NaCa2C3H in #127
functional: DFT-r2SCAN
electrons per atom (filled shells, C 2p): 3.6
band centre from the valence band top (filled shells, C 2p): -4.11 eV
electrons per atom (filled shells, H 1s): 1.6
band centre from the valence band top (filled shells, H 1s): -3.97 eV

Sc4GaSiO in Cmcm
functional: DFT-r2SCAN
electrons per atom (filled shells, Si 3p): 3.4
band centre from the Fermi level (filled shells, Si 3p): -2.45 eV
electrons per atom (filled shells, O 2p): 4.9
band centre from the Fermi level (filled shells, O 2p): -6.92 eV

In5Au3Mg in #15
functional: DFT-r2SCAN
electrons per atom (filled shells, Au 5d): 9.6
band centre from the Fermi level (filled shells, Au 5d): -5.34 eV
electrons per atom (filled shells, In 5s): 1.3
band centre from the Fermi level (filled shells, In 5s): -5.62 eV
electrons per atom (filled shells, In 5p): 2.2
band centre from the Fermi level (filled shells, In 5p): -3.41 eV

CdBaO2 in #62
functional: DFT-r2SCAN
electrons per atom (filled shells, Ba 5p): 5.9
band centre from the valence band top (filled shells, Ba 5p): -11.07 eV
electrons per atom (filled shells, Cd 4d): 9.9
band centre from the valence band top (filled shells, Cd 4d): -7.01 eV
electrons per atom (filled shells, O 2p): 5.4
band centre from the valence band top (filled shells, O 2p): -1.61 eV

CsGaUO10P2 in #2
functional: DFT-r2SCAN
electrons per atom (filled shells, Cs 5p): 6.0
band centre from the valence band top (filled shells, Cs 5p): -5.81 eV
electrons per atom (filled shells, Ga 4s): 0.5
band centre from the valence band top (filled shells, Ga 4s): -7.70 eV
electrons per atom (filled shells, Ga 4p): 0.8
band centre from the valence band top (filled shells, Ga 4p): -5.00 eV

GaLa4SbN in #63
functional: r²SCAN+rVV10
electrons per atom (filled shells, N 2p): 3.9
band centre from the Fermi level (filled shells, N 2p): -3.18 eV

Zr2Pt2Bi in P4/mbm
functional: DFT-r2SCAN
electrons per atom (filled shells, Bi 6p): 3.4
band centre from the Fermi level (filled shells, Bi 6p): -3.90 eV

V2NbCsO8 in #11
functional: DFT-r2SCAN
electrons per atom (filled shells, O 2p): 4.8
band centre from the valence band top (filled shells, O 2p): -1.99 eV

Au4Mg in #87
functional: DFT-r2SCAN
electrons per atom (filled shells, Au 5d): 9.8
band centre from the Fermi level (filled shells, Au 5d): -4.56 eV

RbCeP2S6 in P21/c
functional: r²SCAN+rVV10
electrons per atom (filled shells, Rb 4p): 6.0
band centre from the valence band top (filled shells, Rb 4p): -10.68 eV
electrons per atom (filled shells, Ce 5d): 1.7
electrons per atom (filled shells, Ce 4f): 1.2
band centre from the valence band top (filled shells, Ce 4f): -0.18 eV
electrons per atom (filled shells, P 3p): 2.9

VTaSr2O6 in #14
functional: r²SCAN+U
electrons per atom (filled shells, Ta 5d): 2.4
band centre from the valence band top (filled shells, Ta 5d): -5.47 eV
electrons per atom (filled shells, V 3d): 3.1
band centre from the valence band top (filled shells, V 3d): -2.45 eV
electrons per atom (filled shells, O 2p): 5.1
band centre from the valence band top (filled shells, O 2p): -4.02 eV

Au2La3N in #15
functional: DFT-r2SCAN
electrons per atom (filled shells, N 2p): 3.8
band centre from the Fermi level (filled shells, N 2p): -3.14 eV

W3PaRb2O12 in #166
functional: DFT-r2SCAN
electrons per atom (filled shells, Rb 4p): 6.0
band centre from the Fermi level (filled shells, Rb 4p): -12.29 eV
electrons per atom (filled shells, Pa 6d): 1.5
band centre from the Fermi level (filled shells, Pa 6d): -5.82 eV
electrons per atom (filled shells, Pa 5f): 1.5
band centre from the Fermi level (filled shells, Pa 5f): -4.27 eV

La3Zn2Ge in P-3m1
functional: DFT-r2SCAN
electrons per atom (filled shells, La 5d): 2.4
band centre from the Fermi level (filled shells, La 5d): -1.69 eV
electrons per atom (filled shells, La 4f): 0.2
band centre from the Fermi level (filled shells, La 4f): -1.02 eV
electrons per atom (filled shells, Zn 3d): 9.9
band centre from the Fermi level (filled shells, Zn 3d): -7.16 eV

SnZn5Ba2 in #63
functional: DFT-r2SCAN
electrons per atom (filled shells, Ba 5p): 6.0
band centre from the Fermi level (filled shells, Ba 5p): -13.50 eV
electrons per atom (filled shells, Zn 3d): 10
band centre from the Fermi level (filled shells, Zn 3d): -7.30 eV
electrons per atom (filled shells, Sn 5s): 1.7
band centre from the Fermi level (filled shells, Sn 5s): -6.92 eV

InPr3O in #221
functional: DFT-r2SCAN
electrons per atom (filled shells, O 2p): 4.8
band centre from the Fermi level (filled shells, O 2p): -5.59 eV

PtPdLa2Sb2 in #156
functional: r²SCAN+rVV10
electrons per atom (filled shells, Pt 5d): 9.1
band centre from the Fermi level (filled shells, Pt 5d): -3.66 eV
electrons per atom (filled shells, Sb 5s): 1.5
band centre from the Fermi level (filled shells, Sb 5s): -10.19 eV
electrons per atom (filled shells, Sb 5p): 3.6
band centre from the Fermi level (filled shells, Sb 5p): -3.27 eV

TlSbSeS in #2
functional: r²SCAN+rVV10
electrons per atom (filled shells, Se 4p): 4.5
band centre from the valence band top (filled shells, Se 4p): -2.22 eV
electrons per atom (filled shells, S 3p): 4.5
band centre from the valence band top (filled shells, S 3p): -2.92 eV

Sn3Pd12Ti in #123
functional: DFT-r2SCAN
electrons per atom (filled shells, Ti 3d): 2.6
band centre from the Fermi level (filled shells, Ti 3d): -2.67 eV
electrons per atom (filled shells, Pd 4d): 9.3
band centre from the Fermi level (filled shells, Pd 4d): -3.02 eV
electrons per atom (filled shells, Sn 5s): 1.4
band centre from the Fermi level (filled shells, Sn 5s): -7.74 eV

ZnPt5Ge in #123
functional: DFT-r2SCAN
electrons per atom (filled shells, Ge 4p): 2.9
band centre from the Fermi level (filled shells, Ge 4p): -4.52 eV

CoFe3Ac2Si4 in #115
functional: DFT-r2SCAN
electrons per atom (filled shells, Ac 6d): 2.4
band centre from the Fermi level (filled shells, Ac 6d): -3.14 eV
electrons per atom (filled shells, Ac 5f): 0.5
band centre from the Fermi level (filled shells, Ac 5f): -3.26 eV
electrons per atom (filled shells, Fe 3d): 6.8
band centre from the Fermi level (filled shells, Fe 3d): -2.27 eV

Au2GeBr6 in C2/c
functional: r²SCAN+rVV10
electrons per atom (filled shells, Au 5d): 9.7
band centre from the valence band top (filled shells, Au 5d): -3.06 eV
electrons per atom (filled shells, Ge 4s): 1.2
band centre from the valence band top (filled shells, Ge 4s): -10.95 eV
electrons per atom (filled shells, Ge 4p): 2.0
electrons per atom (filled shells, Br 4p): 5.3

Ga9Pd4Sc11 in #65
functional: DFT-r2SCAN
electrons per atom (filled shells, Ga 4p): 2.5
band centre from the Fermi level (filled shells, Ga 4p): -2.52 eV

K3Tl2GaBr6 in C2/m
functional: r²SCAN+rVV10
electrons per atom (filled shells, K 3p): 6.0
band centre from the valence band top (filled shells, K 3p): -12.37 eV
electrons per atom (filled shells, Tl 6s): 2.0
band centre from the valence band top (filled shells, Tl 6s): -3.38 eV
electrons per atom (filled shells, Tl 6p): 0.8
electrons per atom (filled shells, Ga 4s): 2.0

Sc4Cu3Te8 in #44
functional: r²SCAN+rVV10
electrons per atom (filled shells, Cu 3d): 9.8
band centre from the Fermi level (filled shells, Cu 3d): -2.36 eV
electrons per atom (filled shells, Sc 3d): 1.7
band centre from the Fermi level (filled shells, Sc 3d): -2.12 eV
electrons per atom (filled shells, Te 5s): 1.8
band centre from the Fermi level (filled shells, Te 5s): -10.94 eV

RuBaN3 in #63
functional: DFT-r2SCAN
electrons per atom (filled shells, Ba 5p): 6.0
band centre from the Fermi level (filled shells, Ba 5p): -13.96 eV
electrons per atom (filled shells, Ru 4d): 6.4
band centre from the Fermi level (filled shells, Ru 4d): -3.80 eV
electrons per atom (filled shells, N 2p): 3.6
band centre from the Fermi level (filled shells, N 2p): -5.79 eV

Y2Mn3Si5 in P4/mnc
functional: DFT-r2SCAN
electrons per atom (filled shells, Y 4d): 2.4
band centre from the Fermi level (filled shells, Y 4d): -3.05 eV
electrons per atom (filled shells, Mn 3d): 5.9
band centre from the Fermi level (filled shells, Mn 3d): -2.40 eV
electrons per atom (filled shells, Si 3p): 2.9
band centre from the Fermi level (filled shells, Si 3p): -3.94 eV

Ti5Sb3 in #62
functional: DFT-r2SCAN
electrons per atom (filled shells, Ti 3d): 3.0
band centre from the Fermi level (filled shells, Ti 3d): -1.70 eV
electrons per atom (filled shells, Sb 5s): 1.5
band centre from the Fermi level (filled shells, Sb 5s): -10.50 eV
electrons per atom (filled shells, Sb 5p): 3.8
band centre from the Fermi level (filled shells, Sb 5p): -3.87 eV

GaAuPt6 in #123
functional: DFT-r2SCAN
electrons per atom (filled shells, Ga 4p): 2.2
band centre from the Fermi level (filled shells, Ga 4p): -5.06 eV

Ga2Se2S in Cc
functional: DFT-r2SCAN
electrons per atom (filled shells, Ga 4s): 1.0
band centre from the valence band top (filled shells, Ga 4s): -7.61 eV
electrons per atom (filled shells, Ga 4p): 1.7
electrons per atom (filled shells, Se 4p): 4.4
band centre from the valence band top (filled shells, Se 4p): -2.55 eV
electrons per atom (filled shells, S 3p): 4.5

Na2ICl in #166
functional: r²SCAN+rVV10
electrons per atom (filled shells, I 5p): 5.7
band centre from the valence band top (filled shells, I 5p): -1.20 eV
electrons per atom (filled shells, Cl 3p): 5.8
band centre from the valence band top (filled shells, Cl 3p): -2.70 eV

C13H10Cl2N2O in #15
functional: r²SCAN+rVV10
electrons per atom (filled shells, C 2p): 2.7
band centre from the valence band top (filled shells, C 2p): -5.08 eV
electrons per atom (filled shells, H 1s): 0.7
band centre from the valence band top (filled shells, H 1s): -6.42 eV
electrons per atom (filled shells, O 2p): 4.7
band centre from the valence band top (filled shells, O 2p): -3.55 eV